Simulation summary

## trimethyl(pyrrolidino)silane adsorbed on Si(100)-(2×1), with one OH and one H on each dimer, and every OH on the same side of the row, coverage 0.85 × 10¹⁴ cm⁻², molecular state
r2SCAN+rVV10 results
E_def(surface): 0.26 eV
deformation energy of the adsorbate: 0.05 eV
E_int between the deformed adsorbate and surface: -1.19 eV
non-local dispersion part of the adsorption energy: -0.43 eV